Computed values

| crystal | symmetry | system | functional | remark | result |
|---|---|---|---|---|---|
| Zn2SSe | P3m1 | +1% biaxial strain in the (0001) plane | Stillinger-Weber (force field) | - | total energy per atom referenced to zero strain 1.743 meV per atom; half-trace of the in-plane stress tensor (compression negative) 1.303 GPa |
| Au3Ag3Sn2 | Pm | +4.5% shear strain between [001] and [010] | GGA-PBEsol | - | total energy per atom referenced to zero strain 0.251 meV per atom; τ 0.087 GPa |
| wurtzite AlN | P63mc | -0.75% biaxial strain in the (0001) plane | LAK | - | total energy per atom referenced to zero strain 1.938 meV per atom; half-trace of the in-plane stress tensor (compression negative) -3.874 GPa |
| Na4Cr4PAs3 | Pmm2 | +2.4% uniaxial strain along [001] | SCAN | doubtful: it includes the strain energy of another functional's geometry | total energy per atom referenced to zero strain 3.319 meV per atom |